Relaxed structures from a DFT study of these cases:
- the Σ3 (112)[1-10] symmetric tilt grain boundary in CsCl-type NiAl; pulled along its normal at 0 K with the lateral lattice held, 44-site bicrystal 4.0 Å across at its narrowest with boundaries 13 Å apart
- a perfect crystal of CsCl-type NiAl; pulled normal to (112) at 0 K with the lateral lattice held and no shear, in its smallest cell

They can include metastable forms, forms that only their symmetry keeps from distorting, and reference structures, such as a clean host or a free molecule. Many lattices were held, and may come from another functional. Learned potentials proposed many of the starting structures, and made any amorphous part.

A periodic cell (22 Al and 22 Ni atoms), relaxed in r2SCAN with the lattice held, which leaves a compressive stress of 0.2 GPa along z:
44
Lattice="4.0475 0 0 0 4.9572 0 0 0 25.9353" pbc="T T T"
Al 3.03 0.832 0.007
Ni 3.03 3.315 0.007
Al 1.006 2.482 1.311
Ni 1.005 4.927 1.269
Ni 3.029 1.647 2.358
Al 3.029 4.136 2.39
Al 1.006 0.831 3.566
Ni 1.005 3.327 3.586
Ni 3.03 0.016 4.739
Al 3.03 2.489 4.73
Ni 1.006 1.672 5.885
Al 1.006 4.143 5.914
Al 3.03 0.821 7.067
Ni 3.03 3.291 7.096
Ni 1.007 4.948 8.242
Al 1.007 2.475 8.251
Ni 3.031 1.637 9.395
Al 3.031 4.132 9.414
Al 1.008 0.827 10.59
Ni 1.008 3.316 10.621
Ni 3.032 0.038 11.712
Al 3.032 2.483 11.669
Ni 1.009 1.643 12.974
Al 1.009 4.126 12.974
Ni 3.033 0.032 14.236
Al 3.033 2.477 14.278
Ni 1.01 3.311 15.325
Al 1.009 0.822 15.357
Al 3.033 4.128 16.533
Ni 3.033 1.632 16.553
Al 1.009 2.47 17.697
Ni 1.01 4.943 17.705
Al 3.033 0.816 18.881
Ni 3.033 3.287 18.851
Al 1.009 4.138 20.034
Ni 1.009 1.668 20.063
Ni 3.032 0.01 21.209
Al 3.032 2.483 21.218
Al 1.008 0.826 22.382
Ni 1.007 3.322 22.363
Ni 3.031 1.642 23.589
Al 3.031 4.131 23.558
Al 1.007 2.474 24.637
Ni 1.007 4.92 24.68

A periodic cell (22 Al and 22 Ni atoms), relaxed in r2SCAN with the lattice held, which leaves a tensile stress of 7.7 GPa along z:
44
Lattice="4.0475 0 0 0 4.9572 0 0 0 26.7133" pbc="T T T"
Al 3.029 0.924 0.007
Ni 3.03 3.417 0.007
Ni 1.006 0.06 1.308
Al 1.006 2.564 1.347
Ni 3.029 1.713 2.419
Al 3.03 4.201 2.471
Al 1.006 0.873 3.672
Ni 1.006 3.364 3.693
Ni 3.03 0.032 4.893
Al 3.03 2.508 4.87
Ni 1.006 1.67 6.062
Al 1.006 4.141 6.089
Al 3.03 0.809 7.282
Ni 3.03 3.28 7.309
Al 1.007 2.442 8.501
Ni 1.007 4.918 8.478
Ni 3.03 1.586 9.679
Al 3.03 4.077 9.699
Al 1.007 0.749 10.901
Ni 1.006 3.237 10.952
Al 3.031 2.384 12.024
Ni 3.031 4.89 12.063
Ni 1.007 1.536 13.364
Al 1.007 4.028 13.364
Al 3.031 2.388 14.704
Ni 3.031 4.893 14.665
Al 1.007 0.752 15.828
Ni 1.007 3.24 15.776
Ni 3.031 1.589 17.049
Al 3.031 4.08 17.029
Al 1.007 2.446 18.227
Ni 1.007 4.922 18.25
Al 3.03 0.812 19.446
Ni 3.031 3.284 19.419
Al 1.006 4.144 20.638
Ni 1.007 1.673 20.665
Ni 3.03 0.035 21.834
Al 3.03 2.511 21.857
Ni 1.006 3.367 23.035
Al 1.006 0.876 23.056
Ni 3.03 1.715 24.309
Al 3.03 4.204 24.258
Ni 1.006 0.062 25.419
Al 1.006 2.568 25.38

A periodic cell (22 Al and 22 Ni atoms), relaxed in r2SCAN with the lattice held, which leaves a tensile stress of 14.1 GPa along z:
44
Lattice="4.0475 0 0 0 4.9572 0 0 0 27.4914" pbc="T T T"
Al 3.034 1.029 0.004
Ni 3.034 3.528 0.005
Ni 1.01 0.168 1.344
Al 1.009 2.667 1.382
Ni 3.033 1.798 2.476
Al 3.034 4.284 2.548
Al 1.01 0.932 3.775
Ni 1.01 3.42 3.796
Ni 3.033 0.062 5.047
Al 3.033 2.541 5.006
Ni 1.01 1.681 6.242
Al 1.01 4.154 6.261
Al 3.034 0.811 7.493
Ni 3.033 3.284 7.514
Al 1.01 2.424 8.749
Ni 1.01 4.904 8.703
Ni 3.034 1.545 9.96
Al 3.034 4.033 9.979
Al 1.011 0.68 11.205
Ni 1.011 3.166 11.278
Al 3.034 2.296 12.374
Ni 3.035 4.796 12.408
Ni 1.011 1.436 13.749
Al 1.011 3.935 13.75
Al 3.034 2.294 15.126
Ni 3.035 4.794 15.09
Ni 1.011 3.164 16.22
Al 1.01 0.678 16.293
Ni 3.034 1.542 17.54
Al 3.035 4.03 17.52
Al 1.011 2.422 18.752
Ni 1.011 4.901 18.794
Al 3.035 0.809 20.007
Ni 3.035 3.283 19.987
Al 1.011 4.152 21.239
Ni 1.011 1.679 21.26
Ni 3.034 0.059 22.45
Al 3.034 2.539 22.495
Al 1.01 0.931 23.725
Ni 1.011 3.419 23.706
Ni 3.034 1.799 25.026
Al 3.034 4.284 24.951
Al 1.01 2.669 26.12
Ni 1.01 0.169 26.154

A periodic cell (22 Al and 22 Ni atoms), relaxed in r2SCAN with the lattice held, which leaves a tensile stress of 19.2 GPa along z:
44
Lattice="4.0475 0 0 0 4.9572 0 0 0 28.2694" pbc="T T T"
Al 3.035 1.115 0.004
Ni 3.034 3.618 0.004
Ni 1.011 0.258 1.396
Al 1.011 2.753 1.416
Ni 3.036 1.87 2.534
Al 3.036 4.355 2.628
Al 1.013 0.986 3.884
Ni 1.013 3.473 3.891
Al 3.037 2.57 5.144
Ni 3.037 0.089 5.211
Ni 1.014 1.685 6.426
Al 1.014 4.161 6.435
Al 3.039 0.809 7.708
Ni 3.039 3.284 7.717
Ni 1.015 4.88 8.932
Al 1.015 2.4 9
Ni 3.039 1.496 10.252
Al 3.039 3.983 10.259
Al 1.015 0.612 11.515
Ni 1.015 3.097 11.609
Al 3.039 2.214 12.727
Ni 3.039 4.709 12.747
Ni 1.015 1.347 14.138
Al 1.015 3.85 14.139
Ni 3.038 4.709 15.531
Al 3.038 2.213 15.55
Ni 1.013 3.096 16.669
Al 1.013 0.611 16.763
Ni 3.036 1.493 18.024
Al 3.036 3.98 18.019
Al 1.012 2.397 19.278
Ni 1.012 4.877 19.345
Al 3.035 0.804 20.568
Ni 3.035 3.28 20.562
Al 1.011 4.156 21.843
Ni 1.01 1.68 21.85
Ni 3.034 0.084 23.066
Al 3.034 2.564 23.134
Al 1.01 0.981 24.393
Ni 1.01 3.468 24.387
Al 3.034 4.351 25.649
Ni 3.034 1.866 25.742
Ni 1.01 0.254 26.881
Al 1.01 2.75 26.862

A periodic cell (22 Al and 22 Ni atoms), relaxed in r2SCAN with the lattice held, which leaves a tensile stress of 22.8 GPa along z:
44
Lattice="4.0475 0 0 0 4.9572 0 0 0 29.0475" pbc="T T T"
Al 3.041 1.23 0.003
Ni 3.041 3.735 0.005
Al 1.017 2.858 1.444
Ni 1.017 0.367 1.469
Ni 3.04 1.962 2.613
Al 3.04 4.447 2.704
Ni 1.016 3.545 3.946
Al 1.016 1.056 4.006
Al 3.04 2.609 5.278
Ni 3.039 0.128 5.381
Al 1.016 4.168 6.595
Ni 1.015 1.687 6.652
Al 3.039 0.801 7.935
Ni 3.04 3.282 7.879
Ni 1.016 4.84 9.149
Al 1.016 2.358 9.253
Al 3.04 3.911 10.523
Ni 3.04 1.421 10.588
Al 1.017 0.519 11.826
Ni 1.017 3.003 11.917
Al 3.041 2.107 13.087
Ni 3.041 4.597 13.059
Ni 1.018 1.229 14.529
Al 1.018 3.734 14.526
Al 3.042 2.107 15.968
Ni 3.042 4.598 15.992
Ni 1.019 3.003 17.136
Al 1.019 0.518 17.227
Ni 3.043 1.419 18.468
Al 3.043 3.909 18.529
Al 1.02 2.354 19.801
Ni 1.019 4.836 19.904
Al 3.043 0.796 21.119
Ni 3.043 3.277 21.173
Ni 1.019 1.682 22.403
Al 1.019 4.163 22.459
Ni 3.042 0.123 23.675
Al 3.043 2.605 23.776
Al 1.019 1.052 25.048
Ni 1.018 3.542 25.109
Ni 3.042 1.959 26.441
Al 3.042 4.444 26.35
Ni 1.018 0.365 27.586
Al 1.018 2.856 27.61

A periodic cell (22 Al and 22 Ni atoms), relaxed in r2SCAN with the lattice held, which leaves a tensile stress of 25.1 GPa along z:
44
Lattice="4.0475 0 0 0 4.9572 0 0 0 29.8256" pbc="T T T"
Al 3.041 1.304 0
Ni 3.041 3.808 0.018
Al 1.018 2.925 1.473
Ni 1.018 0.44 1.579
Ni 3.042 2.019 2.698
Al 3.042 4.504 2.783
Ni 1.02 3.586 3.98
Al 1.019 1.095 4.142
Al 3.044 2.64 5.41
Ni 3.044 0.158 5.562
Al 1.021 4.172 6.758
Ni 1.019 1.685 6.883
Ni 3.045 3.285 8.033
Al 3.044 0.798 8.153
Ni 1.02 4.813 9.345
Al 1.021 2.331 9.503
Al 3.045 3.876 10.769
Ni 3.044 1.386 10.935
Al 1.02 0.464 12.13
Ni 1.02 2.949 12.219
Ni 3.044 4.526 13.334
Al 3.043 2.041 13.441
Ni 1.019 1.154 14.889
Al 1.019 3.659 14.915
Al 3.042 2.033 16.374
Ni 3.042 4.518 16.494
Ni 1.017 2.943 17.612
Al 1.017 0.457 17.69
Ni 3.04 1.377 18.879
Al 3.04 3.868 19.054
Al 1.016 2.323 20.319
Ni 1.015 4.805 20.476
Al 3.039 0.793 21.668
Ni 3.038 3.281 21.801
Ni 1.014 1.681 22.941
Al 1.014 4.168 23.069
Ni 3.037 0.156 24.258
Al 3.038 2.639 24.421
Al 1.015 1.092 25.684
Ni 1.015 3.583 25.861
Al 3.039 4.504 27.05
Ni 3.039 2.019 27.132
Ni 1.016 0.443 28.246
Al 1.016 2.928 28.366

A periodic cell (22 Al and 22 Ni atoms), relaxed in r2SCAN with the lattice held, which leaves a tensile stress of 24.5 GPa along z:
44
Lattice="4.0475 0 0 0 4.9572 0 0 0 30.2146" pbc="T T T"
Al 3.041 1.282 0.09
Al 1.016 3.026 1.448
Ni 1.016 0.545 1.724
Ni 3.039 2.095 2.757
Al 3.039 4.581 2.865
Ni 1.015 3.648 3.977
Al 1.015 1.168 4.232
Al 3.038 2.742 5.462
Ni 3.038 0.256 5.636
Al 1.014 4.279 6.827
Ni 1.014 1.795 6.91
Ni 3.037 3.404 8.108
Al 3.038 0.919 8.192
Ni 1.014 0.012 9.429
Al 1.014 2.485 9.519
Al 3.038 4.021 10.813
Ni 3.038 1.547 10.885
Al 1.014 0.607 12.109
Ni 1.014 3.091 12.3
Ni 3.037 4.642 13.363
Al 3.038 2.166 13.481
Ni 1.014 1.185 14.637
Al 1.017 3.679 15.221
Al 3.042 1.869 16.54
Ni 3.042 4.337 16.993
Ni 1.018 2.83 17.946
Al 1.018 0.34 18.085
Ni 3.042 1.323 19.085
Al 3.043 3.792 19.495
Al 1.019 2.192 20.663
Ni 1.018 4.677 20.928
Al 3.042 0.68 22.078
Ni 3.042 3.165 22.174
Ni 1.018 1.564 23.314
Al 1.019 4.05 23.465
Ni 3.043 0.021 24.688
Al 3.043 2.502 24.779
Al 1.019 0.982 26.077
Ni 1.018 3.466 26.166
Al 3.042 4.399 27.388
Ni 3.042 1.911 27.545
Ni 1.017 0.347 28.663
Al 1.018 2.827 28.703
Ni 3.04 3.78 29.952

A periodic cell (22 Al and 22 Ni atoms), relaxed in r2SCAN with the lattice held, which leaves a tensile stress of 25.4 GPa along z:
44
Lattice="4.0475 0 0 0 4.9572 0 0 0 30.0201" pbc="T T T"
Al 3.038 1.315 0.002
Al 1.015 2.94 1.471
Ni 1.015 0.456 1.615
Ni 3.039 2.027 2.72
Al 3.039 4.512 2.801
Ni 1.016 3.588 3.98
Al 1.016 1.098 4.18
Al 3.04 2.648 5.442
Ni 3.04 0.166 5.616
Al 1.016 4.175 6.802
Ni 1.016 1.687 6.94
Ni 3.04 3.288 8.07
Al 3.039 0.8 8.208
Ni 1.015 4.812 9.396
Al 1.015 2.329 9.566
Al 3.039 3.876 10.831
Ni 3.038 1.386 11.022
Al 1.014 0.46 12.207
Ni 1.014 2.945 12.293
Ni 3.037 4.517 13.401
Al 3.037 2.033 13.531
Ni 1.013 1.144 14.983
Al 1.013 3.649 15.015
Al 3.036 2.02 16.478
Ni 3.036 4.503 16.627
Ni 1.011 2.933 17.734
Al 1.012 0.448 17.81
Ni 3.035 1.373 18.987
Al 3.035 3.864 19.191
Al 1.011 2.314 20.451
Ni 1.01 4.796 20.627
Al 3.034 0.79 21.811
Ni 3.034 3.278 21.953
Ni 1.01 1.678 23.078
Al 1.011 4.166 23.221
Ni 3.035 0.158 24.406
Al 3.035 2.64 24.578
Al 1.012 1.092 25.842
Ni 1.012 3.583 26.037
Al 3.036 4.508 27.22
Ni 3.036 2.022 27.299
Ni 1.013 0.451 28.409
Al 1.013 2.934 28.545
Ni 3.037 3.82 30.012

A periodic cell (22 Al and 22 Ni atoms), relaxed in PBEsol with the lattice held, which leaves a compressive stress of 0.2 GPa along z:
44
Lattice="4.0488 0 0 0 4.9587 0 0 0 25.9431" pbc="T T T"
Al 3.037 0.82 -0.002
Ni 3.037 3.305 -0.001
Al 1.013 2.475 1.304
Ni 1.013 4.92 1.26
Ni 3.037 1.638 2.348
Al 3.038 4.129 2.384
Al 1.013 0.825 3.559
Ni 1.013 3.322 3.58
Ni 3.038 0.008 4.732
Al 3.038 2.482 4.722
Ni 1.013 1.667 5.877
Al 1.013 4.138 5.908
Al 3.038 0.816 7.06
Ni 3.038 3.287 7.091
Al 1.013 2.471 8.246
Ni 1.013 4.945 8.236
Ni 3.037 1.632 9.388
Al 3.038 4.129 9.409
Al 1.013 0.825 10.584
Ni 1.013 3.316 10.62
Ni 3.038 0.034 11.708
Al 3.038 2.479 11.664
Ni 1.013 1.649 12.97
Al 1.013 4.134 12.97
Ni 3.038 0.031 14.232
Al 3.038 2.476 14.276
Ni 1.013 3.314 15.319
Al 1.013 0.824 15.355
Al 3.038 4.127 16.53
Ni 3.037 1.63 16.552
Al 1.013 2.47 17.693
Ni 1.013 4.943 17.703
Ni 3.037 3.286 18.848
Al 3.038 0.815 18.88
Al 1.013 4.138 20.031
Ni 1.013 1.667 20.063
Ni 3.038 0.009 21.208
Al 3.038 2.483 21.218
Al 1.013 0.826 22.381
Ni 1.013 3.323 22.359
Ni 3.037 1.639 23.592
Al 3.037 4.129 23.556
Al 1.013 2.477 24.636
Ni 1.013 4.922 24.679

A periodic cell (22 Al and 22 Ni atoms), relaxed in PBEsol with the lattice held, which leaves a tensile stress of 7.3 GPa along z:
44
Lattice="4.0488 0 0 0 4.9587 0 0 0 26.7214" pbc="T T T"
Al 3.029 0.922 -0.002
Ni 3.029 3.417 -0.002
Ni 1.005 0.071 1.298
Al 1.004 2.578 1.34
Ni 3.029 1.719 2.406
Al 3.029 4.209 2.463
Al 1.005 0.881 3.664
Ni 1.005 3.374 3.687
Ni 3.029 0.038 4.887
Al 3.029 2.514 4.862
Ni 1.005 1.674 6.054
Al 1.004 4.146 6.083
Al 3.029 0.813 7.274
Ni 3.029 3.284 7.304
Al 1.005 2.445 8.495
Ni 1.004 4.922 8.471
Ni 3.029 1.585 9.67
Al 3.029 4.078 9.693
Al 1.005 0.75 10.894
Ni 1.004 3.24 10.95
Al 3.029 2.382 12.017
Ni 3.029 4.889 12.059
Ni 1.005 1.54 13.358
Al 1.005 4.035 13.359
Al 3.029 2.381 14.701
Ni 3.029 4.888 14.66
Al 1.005 0.75 15.824
Ni 1.005 3.24 15.768
Ni 3.029 1.584 17.047
Al 3.029 4.076 17.025
Al 1.005 2.443 18.223
Ni 1.004 4.92 18.247
Al 3.029 0.811 19.444
Ni 3.029 3.283 19.415
Al 1.005 4.146 20.635
Ni 1.005 1.674 20.664
Ni 3.029 0.036 21.833
Al 3.029 2.513 21.855
Ni 1.005 3.372 23.031
Al 1.004 0.88 23.054
Ni 3.029 1.717 24.31
Al 3.029 4.207 24.255
Ni 1.005 0.068 25.419
Al 1.004 2.575 25.377

A periodic cell (22 Al and 22 Ni atoms), relaxed in PBEsol with the lattice held, which leaves a tensile stress of 13.5 GPa along z:
44
Lattice="4.0488 0 0 0 4.9587 0 0 0 27.4996" pbc="T T T"
Al 3.028 1.013 -0.001
Ni 3.028 3.514 -0.001
Ni 1.004 0.164 1.339
Al 1.003 2.666 1.378
Ni 3.027 1.792 2.462
Al 3.028 4.279 2.546
Al 1.003 0.927 3.77
Ni 1.003 3.416 3.796
Ni 3.028 0.052 5.049
Al 3.027 2.532 5.001
Ni 1.003 1.671 6.234
Al 1.003 4.145 6.26
Al 3.027 0.803 7.489
Ni 3.027 3.277 7.514
Al 1.003 2.415 8.747
Ni 1.002 4.895 8.702
Ni 3.027 1.532 9.953
Al 3.027 4.022 9.979
Al 1.003 0.67 11.203
Ni 1.003 3.158 11.285
Al 3.027 2.284 12.37
Ni 3.028 4.786 12.41
Ni 1.003 1.436 13.749
Al 1.003 3.937 13.749
Al 3.027 2.284 15.128
Ni 3.027 4.786 15.09
Ni 1.003 3.158 16.212
Al 1.003 0.671 16.296
Ni 3.027 1.533 17.545
Al 3.028 4.023 17.52
Al 1.003 2.417 18.751
Ni 1.004 4.897 18.799
Al 3.028 0.805 20.009
Ni 3.027 3.279 19.984
Al 1.004 4.147 21.239
Ni 1.004 1.673 21.263
Ni 3.029 0.054 22.45
Al 3.029 2.533 22.497
Al 1.004 0.927 23.728
Ni 1.005 3.417 23.702
Ni 3.028 1.792 25.034
Al 3.028 4.279 24.952
Al 1.004 2.666 26.119
Ni 1.003 0.164 26.159

A periodic cell (22 Al and 22 Ni atoms), relaxed in PBEsol with the lattice held, which leaves a tensile stress of 18.4 GPa along z:
44
Lattice="4.0488 0 0 0 4.9587 0 0 0 28.2779" pbc="T T T"
Ni 3.028 3.592 0.001
Ni 1.002 0.24 1.382
Al 1.003 2.738 1.411
Ni 3.027 1.851 2.517
Al 3.026 4.337 2.622
Al 1.003 0.968 3.873
Ni 1.002 3.456 3.891
Al 3.027 2.553 5.135
Ni 3.028 0.072 5.204
Ni 1.003 1.67 6.411
Al 1.003 4.146 6.429
Al 3.027 0.796 7.698
Ni 3.028 3.273 7.716
Ni 1.002 4.87 8.925
Al 1.003 2.389 8.992
Ni 3.028 1.486 10.238
Al 3.027 3.974 10.254
Al 1.002 0.605 11.506
Ni 1.003 3.092 11.608
Al 3.027 2.205 12.717
Ni 3.027 4.703 12.745
Ni 1.002 1.351 14.131
Al 1.002 3.856 14.134
Al 3.026 2.202 15.547
Ni 3.025 4.7 15.524
Ni 1.002 3.09 16.654
Al 1.002 0.604 16.761
Ni 3.028 1.486 18.028
Al 3.026 3.974 18.013
Al 1.002 2.389 19.274
Ni 1.002 4.87 19.346
Al 3.026 0.798 20.569
Ni 3.027 3.274 20.55
Al 1.002 4.147 21.839
Ni 1.002 1.671 21.855
Ni 3.026 0.075 23.065
Al 3.026 2.556 23.132
Al 1.002 0.97 24.393
Ni 1.001 3.458 24.38
Al 3.026 4.339 25.646
Ni 3.028 1.852 25.748
Ni 1.002 0.243 26.883
Al 1.003 2.74 26.859
Al 3.027 1.087 28.271

A periodic cell (22 Al and 22 Ni atoms), relaxed in PBEsol with the lattice held, which leaves a tensile stress of 21.9 GPa along z:
44
Lattice="4.0488 0 0 0 4.9587 0 0 0 29.0562" pbc="T T T"
Al 1.007 2.828 1.436
Ni 1.006 0.335 1.457
Ni 3.031 1.929 2.594
Al 3.031 4.415 2.698
Ni 1.007 3.517 3.943
Al 1.006 1.027 3.997
Al 3.031 2.589 5.269
Ni 3.03 0.107 5.376
Ni 1.006 1.671 6.635
Al 1.006 4.152 6.59
Al 3.03 0.788 7.925
Ni 3.031 3.269 7.879
Ni 1.006 4.834 9.141
Al 1.006 2.353 9.244
Al 3.03 3.913 10.518
Ni 3.031 1.423 10.57
Al 1.006 0.526 11.816
Ni 1.006 3.012 11.921
Al 3.03 2.113 13.078
Ni 3.03 4.606 13.058
Ni 1.005 1.254 14.528
Al 1.006 3.761 14.519
Al 3.03 2.116 15.967
Ni 3.031 4.609 15.981
Ni 1.006 3.015 17.118
Al 1.006 0.529 17.227
Ni 3.03 1.427 18.479
Al 3.03 3.916 18.522
Al 1.006 2.355 19.798
Ni 1.007 4.837 19.899
Al 3.03 0.79 21.119
Ni 3.031 3.27 21.159
Ni 1.006 1.673 22.413
Al 1.006 4.153 22.449
Ni 3.031 0.106 23.666
Al 3.031 2.588 23.773
Al 1.006 1.027 25.047
Ni 1.007 3.516 25.093
Al 3.031 4.416 26.343
Ni 3.031 1.929 26.453
Ni 1.007 0.335 27.586
Al 1.007 2.828 27.603
Ni 3.032 3.688 29.043
Al 3.031 1.181 29.051

A periodic cell (22 Al and 22 Ni atoms), relaxed in PBEsol with the lattice held, which leaves a tensile stress of 21.4 GPa along z:
44
Lattice="4.0488 0 0 0 4.9587 0 0 0 29.8345" pbc="T T T"
Ni 3.03 3.35 0.501
Ni 1.006 4.824 1.158
Al 1.006 2.334 1.569
Ni 3.03 1.275 2.435
Al 3.03 3.809 2.958
Al 1.006 0.558 4.041
Ni 1.006 3.028 4.417
Al 3.031 2.105 5.538
Ni 3.031 4.596 5.453
Ni 1.006 1.23 6.772
Al 1.006 3.713 6.832
Al 3.031 0.369 8.091
Ni 3.031 2.834 8.184
Ni 1.006 4.428 9.267
Al 1.007 1.929 9.527
Al 3.031 3.564 10.671
Ni 3.031 1.118 11.015
Al 1.006 0.123 11.997
Ni 1.007 2.589 12.366
Ni 3.031 4.078 13.097
Al 3.031 1.559 13.693
Al 1.007 4.03 14.761
Ni 1.007 1.59 15.362
Ni 3.031 0.103 16.089
Al 3.032 2.595 16.46
Ni 1.007 3.598 17.426
Al 1.007 1.083 17.794
Al 3.031 4.402 18.931
Ni 3.031 1.941 19.201
Ni 1.006 0.351 20.287
Al 1.006 2.844 20.371
Al 3.03 1.227 21.635
Ni 3.03 3.703 21.68
Al 1.006 4.575 22.926
Ni 1.006 2.107 23.001
Ni 3.03 0.538 24.055
Al 3.03 3.028 24.411
Al 1.005 1.335 25.501
Ni 1.006 3.763 26.008
Al 3.03 4.815 26.883
Ni 3.03 2.347 27.295
Ni 1.005 0.875 27.954
Al 1.005 3.395 28.633
Al 3.03 0.91 29.654

A periodic cell (22 Al and 22 Ni atoms), relaxed in PBEsol with the lattice held, which leaves a tensile stress of 23.1 GPa along z:
44
Lattice="4.0488 0 0 0 4.9587 0 0 0 29.4454" pbc="T T T"
Ni 3.03 3.742 0.032
Ni 1.005 0.381 1.504
Al 1.005 2.87 1.462
Ni 3.03 1.968 2.636
Al 3.03 4.455 2.742
Ni 1.006 3.546 3.968
Al 1.006 1.055 4.067
Al 3.03 2.606 5.341
Ni 3.03 0.124 5.473
Al 1.006 4.154 6.674
Ni 1.006 1.67 6.763
Al 3.03 0.785 8.043
Ni 3.03 3.269 7.957
Ni 1.006 4.812 9.241
Al 1.006 2.33 9.379
Al 3.031 3.884 10.647
Ni 3.032 1.393 10.762
Al 1.007 0.484 11.977
Ni 1.006 2.97 12.078
Ni 3.031 4.557 13.203
Al 3.031 2.067 13.265
Ni 1.007 1.207 14.723
Al 1.007 3.714 14.718
Al 3.031 2.075 16.176
Ni 3.031 4.564 16.231
Ni 1.006 2.977 17.362
Al 1.007 0.49 17.46
Ni 3.031 1.4 18.676
Al 3.031 3.891 18.791
Al 1.007 2.34 20.059
Ni 1.007 4.822 20.196
Al 3.031 0.796 21.393
Ni 3.03 3.28 21.489
Ni 1.007 1.682 22.67
Al 1.006 4.167 22.767
Ni 3.03 0.143 23.96
Al 3.03 2.625 24.103
Al 1.006 1.072 25.367
Ni 1.006 3.563 25.494
Al 3.03 4.472 26.701
Ni 3.032 1.986 26.796
Ni 1.006 0.4 27.918
Al 1.006 2.89 27.996
Al 3.03 1.236 29.435

A periodic cell (22 Al and 22 Ni atoms), relaxed in PBEsol with the lattice held, which leaves a tensile stress of 23.6 GPa along z:
44
Lattice="4.0488 0 0 0 4.9587 0 0 0 29.64" pbc="T T T"
Ni 3.03 3.762 0.032
Ni 1.006 0.402 1.532
Al 1.006 2.889 1.466
Ni 3.031 1.987 2.659
Al 3.03 4.474 2.758
Ni 1.006 3.56 3.968
Al 1.006 1.068 4.101
Al 3.03 2.619 5.37
Ni 3.031 0.137 5.519
Al 1.006 4.16 6.712
Ni 1.006 1.675 6.823
Ni 3.031 3.275 7.989
Al 3.03 0.79 8.096
Ni 1.006 4.81 9.284
Al 1.006 2.328 9.442
Al 3.03 3.882 10.705
Ni 3.031 1.391 10.854
Al 1.006 0.476 12.053
Ni 1.006 2.962 12.149
Ni 3.031 4.546 13.266
Al 3.031 2.058 13.354
Ni 1.008 1.198 14.818
Al 1.006 3.705 14.813
Al 3.03 2.066 16.277
Ni 3.03 4.554 16.356
Ni 1.006 2.971 17.481
Al 1.006 0.484 17.575
Ni 3.03 1.397 18.778
Al 3.03 3.888 18.921
Al 1.005 2.338 20.188
Ni 1.005 4.819 20.339
Al 3.029 0.8 21.529
Ni 3.029 3.286 21.65
Ni 1.005 1.687 22.801
Al 1.005 4.173 22.919
Ni 3.03 0.156 24.102
Al 3.029 2.638 24.265
Al 1.004 1.083 25.525
Ni 1.005 3.574 25.684
Al 3.029 4.489 26.877
Ni 3.03 2.003 26.968
Ni 1.006 0.421 28.083
Al 1.005 2.909 28.184
Al 3.029 1.256 29.629

A periodic cell (22 Al and 22 Ni atoms), relaxed in RPBE with the lattice held, which leaves a compressive stress of 0.2 GPa along z:
44
Lattice="4.1241 0 0 0 5.051 0 0 0 26.4257" pbc="T T T"
Al 3.091 0.829 0.004
Ni 3.09 3.356 0.004
Al 1.028 2.519 1.333
Ni 1.028 5.012 1.298
Ni 3.09 1.664 2.396
Al 3.09 4.2 2.434
Al 1.028 0.839 3.632
Ni 1.028 3.381 3.654
Ni 3.09 0.007 4.826
Al 3.09 2.526 4.815
Ni 1.029 1.697 5.991
Al 1.028 4.213 6.024
Al 3.091 0.829 7.197
Ni 3.09 3.346 7.229
Al 1.028 2.517 8.405
Ni 1.028 5.037 8.394
Ni 3.09 1.661 9.567
Al 3.09 4.204 9.589
Al 1.028 0.841 10.786
Ni 1.028 3.378 10.824
Ni 3.09 0.032 11.924
Al 3.09 2.525 11.887
Ni 1.029 1.682 13.217
Al 1.028 4.209 13.217
Ni 3.09 0.028 14.511
Al 3.09 2.521 14.546
Al 1.028 0.838 15.648
Ni 1.028 3.375 15.609
Al 3.09 4.201 16.845
Ni 3.09 1.658 16.866
Al 1.028 2.513 18.028
Ni 1.027 5.032 18.04
Al 3.09 0.826 19.237
Ni 3.09 3.343 19.205
Ni 1.028 1.694 20.442
Al 1.028 4.21 20.41
Ni 3.09 0.003 21.607
Al 3.09 2.523 21.618
Al 1.028 0.835 22.802
Ni 1.028 3.378 22.78
Ni 3.091 1.66 24.037
Al 3.09 4.197 23.999
Al 1.028 2.514 25.1
Ni 1.028 5.006 25.136

A periodic cell (22 Al and 22 Ni atoms), relaxed in RPBE with the lattice held, which leaves a tensile stress of 6.3 GPa along z:
44
Lattice="4.1241 0 0 0 5.051 0 0 0 27.2185" pbc="T T T"
Al 3.088 0.934 0.004
Ni 3.088 3.47 0.003
Ni 1.026 0.064 1.337
Al 1.026 2.615 1.369
Ni 3.088 1.742 2.456
Al 3.088 4.277 2.516
Al 1.026 0.889 3.738
Ni 1.026 3.427 3.762
Ni 3.088 0.031 4.986
Al 3.088 2.553 4.958
Ni 1.026 1.699 6.17
Al 1.026 4.217 6.202
Al 3.088 0.821 7.414
Ni 3.088 3.338 7.446
Ni 1.026 5.006 8.633
Al 1.026 2.484 8.658
Ni 3.088 1.609 9.853
Al 3.088 4.147 9.878
Al 1.026 0.761 11.1
Ni 1.026 3.297 11.161
Al 3.088 2.423 12.246
Ni 3.088 4.974 12.279
Ni 1.026 1.57 13.611
Al 1.026 4.107 13.613
Ni 3.088 4.975 14.947
Al 3.088 2.423 14.978
Al 1.026 0.762 16.125
Ni 1.026 3.297 16.064
Al 3.088 4.149 17.347
Ni 3.089 1.61 17.372
Al 1.027 2.486 18.567
Ni 1.026 5.009 18.593
Al 3.088 0.823 19.811
Ni 3.089 3.34 19.778
Al 1.027 4.22 21.023
Ni 1.027 1.702 21.057
Ni 3.088 0.034 22.241
Al 3.088 2.557 22.268
Al 1.026 0.894 23.488
Ni 1.026 3.432 23.462
Al 3.089 4.28 24.709
Ni 3.089 1.745 24.772
Ni 1.027 0.068 25.888
Al 1.026 2.62 25.856
